[r2SCAN50] Ga4VO8 [#12], Si_{Ga} center (4-fold site), sublattice concentration 1/8: computed HOMO-LUMO gap = 5.674 eV, M_tot per cell = 3 μB, largest local magnetic moment (spin contribution) = 1.645 μB
[vdW-DF-cx] MnIr5, (010) film, about 11 Å thick, with Pt for the outermost Ir: total magnetic moment per atom = 0.5 μB/atom